Computed values

SrCaSn (F-43m), (110) surface, 13.6 Å film by TASK -> ionization potential 3.05 eV
Na4LiI5 (sodium lithium iodide) (Immm), (100) surface plane, 6.7 Å slab by DFT-PBEsol -> ionization potential 5.43 eV